First-principles data

formula & symmetry & system & theory & remark & result \\
\hline
tetragonal Ti$_{2}$Pd$_{9}$Al & No. 123 & - & r²SCAN+SOC & - & DOS within ~0.4 eV of E$_{F}$ 0.442 states/eV per atom \\
tetragonal Sc$_{3}$PdNi$_{2}$ (110) surface & No. 123 & 6.7 Å film & r²SCAN & - & surface formation energy 1.4 J/m^2 \\
hexagonal Ru$_{7}$Ni$_{3}$ & No. 187 & cobalt at the ruthenium position (CoRu) (site 2 of 4), 14.3% Co & TASK & - & DOS within ~0.4 eV of E$_{F}$ 1.067 states/eV per atom; spin polarization around the Fermi energy -26.68 %; total spin magnetic moment of the cell 4.633 μ_B; largest local magnetic moment (spin contribution) 1.909 μ_B \\
tetragonal TiNb$_{3}$C$_{2}$N$_{2}$ (100) surface & No. 139 & 10.9 Å film & HSE & - & theoretical bandgap energy 0.0 eV \\
2H delafossite CuAlO$_{2}$ (10-10) surface & - & 4.9 Å film & HSE & - & CBM depth below vacuum 2.6 eV \\
K2RuF2Cl4 & No. 12 & neutral H_i defect, 36-atom cell & r²SCAN+rVV10 & - & total spin magnetic moment of the cell 9 μ_B; largest local magnetic moment (spin contribution) 1.340 μ_B \\
orthorhombic SrScAgSeTe$_{2}$ (110) surface & No. 63 & 8.1 Å film & GGA-PBEsol & - & ionization potential (IP) 4.8 eV \\
tetragonal Pt$_{2}$Ni$_{3}$ (110) surface & No. 139 & 7.6 Å film & r²SCAN+rVV10 & doubtful: it includes the strain energy of another functional's geometry & surface formation energy 2.5 J/m^2 \\
AlN & P42/mnm & (110) surface, 16.8 Å film & GGA-PBEsol & - & surface formation energy 2.5 J/m^2 \\
trigonal Pd$_{25}$Ge$_{9}$ & No. 147 & antimony at the germanium position (SbGe) (8-fold site), 1 in 9 & r²SCAN+SOC & - & DOS within ~0.4 eV of E$_{F}$ 0.400 states/eV per atom \\
orthorhombic ordered In$_{0.5}$Al$_{0.5}$As$_{0.5}$Sb$_{0.5}$ & No. 59 & - & r²SCAN & - & DOS within ~0.2 eV of E$_{F}$ 0.357 states/eV per atom \\
monoclinic AlGa$_{4}$NP$_{4}$ & No. 8 & - & GGA-PBEsol & - & heat of formation -0.4 eV atom⁻¹ \\
trigonal Mg$_{2}$VI$_{6}$ & No. 162 & - & r²SCAN & - & theoretical bandgap energy 2.3 eV \\
tetragonal MnN & - & nickel at the manganese position (NiMn), 1 in 16 & r²SCAN & - & substitution energy E$_{sub}$ 1.7 eV \\
orthorhombic Nb$_{3}$Pd & No. 65 & - & CHGNet 0.3.0 (machine-learned potential) & - & average volume per atom 18 Å³/atom \\
trigonal Ru$_{2}$IrO$_{6}$ (0001) surface & No. 164 & 8.2 Å film & GGA-PBEsol & - & DOS within ~0.2 eV of E$_{F}$ 0.385 states/eV per atom \\